First-principles data

## Al6IrO12 (#148), temperature: 300, mass of: Al, mass: 114.8
Boltzmann equation in r2SCAN, with Al's mass set to 114.8 results
remark: without scattering by spins
orientation-averaged phonon thermal conductivity at room temperature from the Boltzmann transport equation using r²SCAN and a modified mass for one element: 8.17 W/(m K)
largest principal value of the r2SCAN BTE lattice thermal conductivity tensor at room temperature with the mass of one element artificially altered: 8.30 W/(m K)
smallest principal component of the lattice thermal conductivity tensor at room temperature from the Boltzmann transport equation with r²SCAN and a modified mass for one element: 8.10 W/(m K)
κL,max/κL,min at room temperature (r²SCAN, BTE, mass of one element modified): 1.02
mean phonon thermal conductivity of the isotopically pure crystal at room temperature from the Boltzmann transport equation in r2SCAN, with the mass of one element altered: 8.17 W/(m K)
κL along a at room temperature (BTE, r2SCAN, one element's mass modified): 8.10 W/(m K)

## half-Heusler LiAlSi, temperature: 300, mass of: Al, mass: 69.7
Boltzmann equation in r2SCAN, with Al's mass set to 69.7 results
orientation-averaged phonon thermal conductivity at room temperature from the Boltzmann transport equation using r²SCAN and a modified mass for one element: 17.73 W/(m K)
largest principal value of the r2SCAN BTE lattice thermal conductivity tensor at room temperature with the mass of one element artificially altered: 17.73 W/(m K)
smallest principal component of the lattice thermal conductivity tensor at room temperature from the Boltzmann transport equation with r²SCAN and a modified mass for one element: 17.73 W/(m K)
κL,max/κL,min at room temperature (r²SCAN, BTE, mass of one element modified): 1.00
mean phonon thermal conductivity of the isotopically pure crystal at room temperature from the Boltzmann transport equation in r2SCAN, with the mass of one element altered: 17.80 W/(m K)
average phonon linewidth-to-frequency ratio at room temperature from the r2SCAN Boltzmann transport equation with the mass of one element modified: 1.31 %

## Hf3Ni3Sb4 (#220), temperature: 300, mass of: Hf, mass: 91.2
Boltzmann equation in r2SCAN, with Hf's mass set to 91.2 results
orientation-averaged phonon thermal conductivity at room temperature from the Boltzmann transport equation using r²SCAN and a modified mass for one element: 3.67 W/(m K)
largest principal value of the r2SCAN BTE lattice thermal conductivity tensor at room temperature with the mass of one element artificially altered: 3.67 W/(m K)
smallest principal component of the lattice thermal conductivity tensor at room temperature from the Boltzmann transport equation with r²SCAN and a modified mass for one element: 3.67 W/(m K)
κL,max/κL,min at room temperature (r²SCAN, BTE, mass of one element modified): 1.00
mean phonon thermal conductivity of the isotopically pure crystal at room temperature from the Boltzmann transport equation in r2SCAN, with the mass of one element altered: 3.86 W/(m K)
average phonon linewidth-to-frequency ratio at room temperature from the r2SCAN Boltzmann transport equation with the mass of one element modified: 0.84 %

## MgHgTe2 (#122), temperature: 300, mass of: Hg, mass: 24.3
Boltzmann equation in r2SCAN+rVV10, with Hg's mass set to 24.3 results
orientation-averaged phonon thermal conductivity at room temperature from the Boltzmann transport equation using r²SCAN and a modified mass for one element: 1.91 W/(m K)
largest principal value of the r2SCAN BTE lattice thermal conductivity tensor at room temperature with the mass of one element artificially altered: 1.98 W/(m K)
smallest principal component of the lattice thermal conductivity tensor at room temperature from the Boltzmann transport equation with r²SCAN and a modified mass for one element: 1.77 W/(m K)
κL,max/κL,min at room temperature (r²SCAN, BTE, mass of one element modified): 1.12
mean phonon thermal conductivity of the isotopically pure crystal at room temperature from the Boltzmann transport equation in r2SCAN, with the mass of one element altered: 1.93 W/(m K)
average phonon linewidth-to-frequency ratio at room temperature from the r2SCAN Boltzmann transport equation with the mass of one element modified: 4.55 %

## Sc3AlO6 (#148), temperature: 300, grain: 20, mass of: Al, mass: 69.7
Boltzmann equation in r2SCAN, with Al's mass set to 69.7 results
orientation-averaged phonon thermal conductivity at room temperature from the Boltzmann transport equation using r²SCAN and a modified mass for one element: 15.23 W/(m K)
largest principal value of the r2SCAN BTE lattice thermal conductivity tensor at room temperature with the mass of one element artificially altered: 15.72 W/(m K)
smallest principal component of the lattice thermal conductivity tensor at room temperature from the Boltzmann transport equation with r²SCAN and a modified mass for one element: 14.25 W/(m K)
κL,max/κL,min at room temperature (r²SCAN, BTE, mass of one element modified): 1.10
mean phonon thermal conductivity of the isotopically pure crystal at room temperature from the Boltzmann transport equation in r2SCAN, with the mass of one element altered: 15.24 W/(m K)
average phonon linewidth-to-frequency ratio at room temperature from the r2SCAN Boltzmann transport equation with the mass of one element modified: 1.32 %

## Cu2Ga2TeSe3 (#5), temperature: 300, mass of: Se, mass: 127.6
Boltzmann equation in r2SCAN, with Se's mass set to 127.6 results
orientation-averaged phonon thermal conductivity at room temperature from the Boltzmann transport equation using r²SCAN and a modified mass for one element: 8.30 W/(m K)
largest principal value of the r2SCAN BTE lattice thermal conductivity tensor at room temperature with the mass of one element artificially altered: 8.73 W/(m K)
smallest principal component of the lattice thermal conductivity tensor at room temperature from the Boltzmann transport equation with r²SCAN and a modified mass for one element: 7.89 W/(m K)
κL,max/κL,min at room temperature (r²SCAN, BTE, mass of one element modified): 1.11
mean phonon thermal conductivity of the isotopically pure crystal at room temperature from the Boltzmann transport equation in r2SCAN, with the mass of one element altered: 8.46 W/(m K)
average phonon linewidth-to-frequency ratio at room temperature from the r2SCAN Boltzmann transport equation with the mass of one element modified: 1.40 %

## BeZnSi2P4 (#82), temperature: 300, grain: 20, mass of: Zn, mass: 112.4
Boltzmann equation in r2SCAN, with Zn's mass set to 112.4 results
orientation-averaged phonon thermal conductivity at room temperature from the Boltzmann transport equation using r²SCAN and a modified mass for one element: 30.28 W/(m K)
largest principal value of the r2SCAN BTE lattice thermal conductivity tensor at room temperature with the mass of one element artificially altered: 31.32 W/(m K)
smallest principal component of the lattice thermal conductivity tensor at room temperature from the Boltzmann transport equation with r²SCAN and a modified mass for one element: 28.19 W/(m K)
κL,max/κL,min at room temperature (r²SCAN, BTE, mass of one element modified): 1.11
mean phonon thermal conductivity of the isotopically pure crystal at room temperature from the Boltzmann transport equation in r2SCAN, with the mass of one element altered: 32.43 W/(m K)
average phonon linewidth-to-frequency ratio at room temperature from the r2SCAN Boltzmann transport equation with the mass of one element modified: 0.39 %

## HfSnO3 (#148), temperature: 300, mass of: Hf, mass: 91.2
Boltzmann equation in r2SCAN+rVV10, with Hf's mass set to 91.2 results
orientation-averaged phonon thermal conductivity at room temperature from the Boltzmann transport equation using r²SCAN and a modified mass for one element: 14.20 W/(m K)
mean phonon thermal conductivity of the isotopically pure crystal at room temperature from the Boltzmann transport equation in r2SCAN, with the mass of one element altered: 14.42 W/(m K)
average phonon linewidth-to-frequency ratio at room temperature from the r2SCAN Boltzmann transport equation with the mass of one element modified: 1.79 %
wave-like tunneling fraction of the lattice thermal conductivity at room temperature from the Boltzmann transport equation in r2SCAN with the mass of one element altered: 1.30 %
r2SCAN BTE 4ph share of heat-carrying phonon scattering at room temperature with mass substitution on one element: 4.5 %
Λ50 at room temperature (phonon BTE, r2SCAN, mass of one element changed): 142.6 nm

## HgZn3Se4 (Pmn21), temperature: 300, mass of: Hg, mass: 24.3
Boltzmann equation in r2SCAN+rVV10, with Hg's mass set to 24.3 results
orientation-averaged phonon thermal conductivity at room temperature from the Boltzmann transport equation using r²SCAN and a modified mass for one element: 6.19 W/(m K)
largest principal value of the r2SCAN BTE lattice thermal conductivity tensor at room temperature with the mass of one element artificially altered: 6.38 W/(m K)
smallest principal component of the lattice thermal conductivity tensor at room temperature from the Boltzmann transport equation with r²SCAN and a modified mass for one element: 6.05 W/(m K)
κL,max/κL,min at room temperature (r²SCAN, BTE, mass of one element modified): 1.05
mean phonon thermal conductivity of the isotopically pure crystal at room temperature from the Boltzmann transport equation in r2SCAN, with the mass of one element altered: 6.30 W/(m K)
average phonon linewidth-to-frequency ratio at room temperature from the r2SCAN Boltzmann transport equation with the mass of one element modified: 1.89 %

## Mg3ZnS4 (#31), temperature: 300, mass of: Zn, mass: 24.3
Boltzmann equation in r2SCAN+rVV10, with Zn's mass set to 24.3 results
orientation-averaged phonon thermal conductivity at room temperature from the Boltzmann transport equation using r²SCAN and a modified mass for one element: 26.16 W/(m K)
largest principal value of the r2SCAN BTE lattice thermal conductivity tensor at room temperature with the mass of one element artificially altered: 26.58 W/(m K)
smallest principal component of the lattice thermal conductivity tensor at room temperature from the Boltzmann transport equation with r²SCAN and a modified mass for one element: 25.79 W/(m K)
κL,max/κL,min at room temperature (r²SCAN, BTE, mass of one element modified): 1.03
mean phonon thermal conductivity of the isotopically pure crystal at room temperature from the Boltzmann transport equation in r2SCAN, with the mass of one element altered: 27.41 W/(m K)
average phonon linewidth-to-frequency ratio at room temperature from the r2SCAN Boltzmann transport equation with the mass of one element modified: 0.71 %

## chalcopyrite CuAlS2, temperature: 300, mass of: Al, mass: 69.7
Boltzmann equation in r2SCAN, with Al's mass set to 69.7 results
orientation-averaged phonon thermal conductivity at room temperature from the Boltzmann transport equation using r²SCAN and a modified mass for one element: 9.77 W/(m K)
largest principal value of the r2SCAN BTE lattice thermal conductivity tensor at room temperature with the mass of one element artificially altered: 10.21 W/(m K)
smallest principal component of the lattice thermal conductivity tensor at room temperature from the Boltzmann transport equation with r²SCAN and a modified mass for one element: 9.54 W/(m K)
κL,max/κL,min at room temperature (r²SCAN, BTE, mass of one element modified): 1.07
mean phonon thermal conductivity of the isotopically pure crystal at room temperature from the Boltzmann transport equation in r2SCAN, with the mass of one element altered: 9.81 W/(m K)
average phonon linewidth-to-frequency ratio at room temperature from the r2SCAN Boltzmann transport equation with the mass of one element modified: 3.17 %

## Mg5Se4S (Cmc21), temperature: 300, mass of: Mg, mass: 70.0
Boltzmann equation in r2SCAN, with Mg's mass set to 70 results
orientation-averaged phonon thermal conductivity at room temperature from the Boltzmann transport equation using r²SCAN and a modified mass for one element: 9.35 W/(m K)
largest principal value of the r2SCAN BTE lattice thermal conductivity tensor at room temperature with the mass of one element artificially altered: 10.47 W/(m K)
smallest principal component of the lattice thermal conductivity tensor at room temperature from the Boltzmann transport equation with r²SCAN and a modified mass for one element: 8.09 W/(m K)
κL,max/κL,min at room temperature (r²SCAN, BTE, mass of one element modified): 1.29
mean phonon thermal conductivity of the isotopically pure crystal at room temperature from the Boltzmann transport equation in r2SCAN, with the mass of one element altered: 9.76 W/(m K)
average phonon linewidth-to-frequency ratio at room temperature from the r2SCAN Boltzmann transport equation with the mass of one element modified: 0.94 %